First-principles data

AlGaSb$_{2}$ (Pmm2) was studied in r2SCAN, where its density equals 4.836 g/cm³, its mean distance to the nearest neighbour equals 2.663 Å, its lattice constant a equals 4.356 Å, its lattice constant b equals 13.08 Å, its lattice constant c equals 6.152 Å and its mean distance from the Sb site to its 4 nearest neighbours equals 2.667 Å. Within PBEsol, WVCN (R$\bar{3}$m) is found to have a density of 11.39 g/cm³, a mean distance to the nearest neighbour of 2.077 Å, a lattice constant a of 2.985 Å, a lattice constant c of 29.57 Å and a mean distance from the W site to its 6 nearest neighbours of 2.169 Å. InAlZnTi$_{3}$ (I4/mmm) was studied in r2SCAN, where its density equals 5.811 g/cm³, its mean distance to the nearest neighbour equals 2.813 Å, its lattice constant a equals 4.052 Å, its lattice constant c equals 24.43 Å, its mean distance from Al to its 12 nearest neighbours equals 2.908 Å and its mean distance from In to its 12 nearest neighbours equals 2.908 Å. Within r2SCAN, Cd$_{2}$MgAsClI$_{2}$ (Pm) is found to have a density of 4.180 g/cm³, a mean distance to the nearest neighbour of 2.622 Å, a lattice constant a of 7.416 Å, a lattice constant b of 4.410 Å, a lattice constant c of 7.452 Å and a β of the conventional cell of 91.44 °.